First-principles data

DD-PBE0 on HSE06 geometries gives an oxygen divacancy in monoclinic hafnium(IV) oxide in P2_1/c, No. 14 (charge +1, spin 1/2, on the O site with 4 Hf at a mean 2.20 Å and the O site with 3 Hf at a mean 2.08 Å, about C1 symmetry, nucleus: Hf with 6 O at 2.03 to 2.23 Å, 5.19 Å from the atom with the most spin) (remark: hardly checked against measurements for such a metal; the orbital term is left out, and may be large; the isotropic part lacks core polarization) an isotropic component of the ¹⁷⁷Hf hyperfine tensor of 12.2 MHz and an axial part (A∥ − A_iso)/2 of the ¹⁷⁷Hf hyperfine tensor of 1.80 MHz.